Simulation summary

We ran r2SCAN+rVV10 on amorphous 66.7Ta₂O₅-33.3GeO₂ (mol%) (remark: a learned potential made the glass) and found that its phonon heat capacity Cv(100 K) in the harmonic approximation is 0.137 kJ/(kg K), its phonon heat capacity Cv(150 K) in the harmonic approximation is 0.200 kJ/(kg K), its phonon heat capacity Cv(200 K) in the harmonic approximation is 0.248 kJ/(kg K), its phonon heat capacity Cv(250 K) in the harmonic approximation is 0.285 kJ/(kg K), its phonon heat capacity Cv(300 K) in the harmonic approximation is 0.313 kJ/(kg K) and its phonon heat capacity Cv(400 K) in the harmonic approximation is 0.352 kJ/(kg K).
When a B dopant on a Hf site in a-Hf₃₃.₃₃O₆₆.₆₇ (averaged over sites) is calculated with HSE06 (remark: this method missed its lab check; a learned potential made the glass; only 3 of 6 sites gave a value), the ε_vert(0→-1) − E_VBM is 2.79 eV and the vertical charge transition level below the CBM, charge 0 to -1 is 2.75 eV.
We ran r2SCAN with HSE06's shift on amorphous Ta95Hf5 oxide (remark: a learned potential made the glass) and found that its calculated Tauc bandgap Eg is 4.628 eV and its n at 633 nm is 2.135.
When a Pt dopant on a Ga site in a-Ga₄₀O₆₀ is calculated with HSE06 (remark: this method missed its lab check; a learned potential made the glass; only 3 of 6 sites gave a value), the standard deviation over sites of the vertical charge transition level above the VBM, charge +1 to 0 is 0.57 eV.
When a-As₁₅Ge₈S₆₈Te₉ is calculated with r2SCAN+rVV10 (remark: a learned potential made the glass), the mass density (ρ) is 3.049 g/cm³, the Young's modulus E is 13.060 GPa, the mean coordination number ⟨r⟩ is 2.317, the average bond length is 2.261 Å and the energy of formation is -0.048 eV/atom.
We ran r2SCAN+D3 on a-Ge₂₀As₇Se₇₃ (remark: a learned potential made the glass) and found that its ΔEf is -0.108 eV/atom.
We ran r2SCAN+rVV10 on a-As₂₆S₇₄ (remark: a learned potential made the glass; this method failed its lab check; its conductivities tend to be low) and found that its thermal conductivity at 100 K from Allen-Feldman theory is 0.150 W m⁻¹ K⁻¹, its thermal conductivity at 150 K from Allen-Feldman theory is 0.163 W m⁻¹ K⁻¹, its thermal conductivity at 200 K from Allen-Feldman theory is 0.169 W m⁻¹ K⁻¹, its thermal conductivity at 250 K from Allen-Feldman theory is 0.172 W m⁻¹ K⁻¹, its thermal conductivity at 400 K from Allen-Feldman theory is 0.176 W m⁻¹ K⁻¹ and its thermal conductivity at 500 K from Allen-Feldman theory is 0.177 W m⁻¹ K⁻¹.
When a-Al₀.₅₆Hf₀.₄₄O₁.₄₀₅N₀.₂₁ is calculated with r2SCAN+rVV10 (remark: a learned potential made the glass), the phonon heat capacity Cv(100 K) in the harmonic approximation is 0.136 kJ/(kg K), the phonon heat capacity Cv(150 K) in the harmonic approximation is 0.216 kJ/(kg K), the phonon heat capacity Cv(200 K) in the harmonic approximation is 0.285 kJ/(kg K), the phonon heat capacity Cv(250 K) in the harmonic approximation is 0.339 kJ/(kg K), the phonon heat capacity Cv(300 K) in the harmonic approximation is 0.382 kJ/(kg K) and the phonon heat capacity Cv(400 K) in the harmonic approximation is 0.438 kJ/(kg K).
When a-Si₂₅Sb₁₅Se₆₀ is calculated with r2SCAN+rVV10 (remark: a learned potential made the glass), the high-frequency relative permittivity (ε∞) is 6.11 and the static dielectric constant is 8.84.
We ran r2SCAN+rVV10 on amorphous 44.2La₂O₃-32.7Nb₂O₅-23BaO (mol%) (remark: a learned potential made the glass) and found that its minimum thermal conductivity at room temperature (Cahill-Pohl model) is 0.68 W m⁻¹ K⁻¹, its Cahill minimum lattice thermal conductivity κ_min at high temperature is 0.73 W m⁻¹ K⁻¹, its longitudinal sound speed cL is 4.19 km/s and its transverse sound velocity is 2.05 km/s.
We ran r2SCAN+rVV10 on amorphous Ge49Sb18Se33 (remark: a learned potential made the glass; this method failed its lab check; its conductivities tend to be low) and found that its thermal conductivity at 100 K from Allen-Feldman theory is 0.182 W m⁻¹ K⁻¹, its thermal conductivity at 150 K from Allen-Feldman theory is 0.194 W m⁻¹ K⁻¹, its thermal conductivity at 200 K from Allen-Feldman theory is 0.199 W m⁻¹ K⁻¹, its thermal conductivity at 250 K from Allen-Feldman theory is 0.202 W m⁻¹ K⁻¹, its thermal conductivity at 400 K from Allen-Feldman theory is 0.205 W m⁻¹ K⁻¹ and its thermal conductivity at 500 K from Allen-Feldman theory is 0.206 W m⁻¹ K⁻¹.
We ran r2SCAN+rVV10 on a-Si₅₉N₃₆C₅ (mass density 2.618 g cm⁻³) (remark: a learned potential made the glass) and found that its phonon heat capacity Cv(100 K) in the harmonic approximation is 0.211 kJ/(kg K), its phonon heat capacity Cv(150 K) in the harmonic approximation is 0.376 kJ/(kg K), its phonon heat capacity Cv(200 K) in the harmonic approximation is 0.518 kJ/(kg K), its phonon heat capacity Cv(250 K) in the harmonic approximation is 0.632 kJ/(kg K), its phonon heat capacity Cv(300 K) in the harmonic approximation is 0.723 kJ/(kg K) and its phonon heat capacity Cv(400 K) in the harmonic approximation is 0.851 kJ/(kg K).
When amorphous 27.6La₂O₃-50.7HfO₂-21.6Al₂O₃ (mol%) is calculated with r2SCAN+rVV10 (remark: a learned potential made the glass), the high-frequency relative permittivity (ε∞) is 3.88 and the static dielectric constant is 18.9.
We ran r2SCAN+rVV10 on amorphous 60.4SnO₂-21.3ZnO-10.1In₂O₃-8.3Ga₂O₃ (mol%) (remark: a learned potential made the glass) and found that its mass density (ρ) is 6.37 g/cm³.
When Ta₆₂Si₂₃B₈Ni₇ amorphous alloy is calculated with r2SCAN (remark: a learned potential made the glass), the electrical resistivity at room temperature from the Kubo-Greenwood formula is 203 μΩ-cm.
We ran r2SCAN+rVV10 on amorphous Sc46Al33La21 oxide (remark: a learned potential made the glass) and found that its average Born dynamical charge of aluminum is 2.77 e, its average Born dynamical charge of lanthanum is 4.10 e, its average Born dynamical charge of oxygen is -2.29 e and its average Born dynamical charge of scandium is 3.61 e.